DFT results

1. COOH adsorbed on Ru(0001) precovered with 3.1 Me-amd per nm², 1.59 nm² cell, Me-amd: N,N'-dimethylacetamidinate: rev-vdW-DF2 shortest O–Ru bond length between adsorbate and surface 2.20 angstrom, shortest C–Ru bond length between adsorbate and surface 2.00 angstrom, maximum O–C bond distance in the adsorbate 1.37 angstrom, O-H bond length of the adsorbed species 0.98 angstrom